Sc5IrPd4 in P4/mmm
functional: r2SCAN
hydrostatic bulk modulus: 130 GPa

triclinic C7H14ClNO6 in #2
functional: r2SCAN+rVV10
hydrostatic bulk modulus: 12.1 GPa

hexagonal ordered ScMgIn0.5Ga0.5 in #187
functional: r2SCAN
hydrostatic bulk modulus: 65.1 GPa

SrBi2Ta2O9 in I4/mmm
functional: r2SCAN
hydrostatic bulk modulus: 128 GPa

monoclinic C4H5DyN2O7S in #14
functional: r2SCAN+rVV10
hydrostatic bulk modulus: 41.4 GPa

monoclinic Bi6TiV2O16 in #5
functional: r2SCAN
hydrostatic bulk modulus: 56.8 GPa

monoclinic AgTeO2F in #11
functional: r2SCAN+rVV10
hydrostatic bulk modulus: 38.9 GPa

tetragonal AgGaSnSe4 in #82
functional: r2SCAN+rVV10
hydrostatic bulk modulus: 34.0 GPa

monoclinic Nb15MoO41 in #5
functional: r2SCAN
hydrostatic bulk modulus: 170 GPa

rhombohedral Ba7Hf(BO3)6 in #148
functional: r2SCAN
hydrostatic bulk modulus: 58.0 GPa

triclinic La8Cu3O16 in #1
functional: r2SCAN
hydrostatic bulk modulus: 144 GPa

orthorhombic Pr2Ni2I in #63
functional: r2SCAN+rVV10
hydrostatic bulk modulus: 57.4 GPa